RbCr$_5$S$_8$ (#12) was studied in r2SCAN, where its E above hull equals 0.0 meV atom⁻¹, its E$_{coh}$ equals 4.14 eV/atom and its ρ$_{calc}$ equals 3.76 g cm⁻³.

Holes in Ag$_4$SnP$_{10}$ (#160) was studied in HSE06 + SOC, where its absolute Seebeck coefficient S(T = 600 K) at doping level N = 1e+18 cm⁻³ equals -22 μV K⁻¹, its absolute Seebeck coefficient S(T = 600 K) at doping level N = 1e+19 cm⁻³ equals 58 μV K⁻¹ and its absolute Seebeck coefficient S(T = 600 K) at doping level N = 1e+20 cm⁻³ equals 104 μV K⁻¹.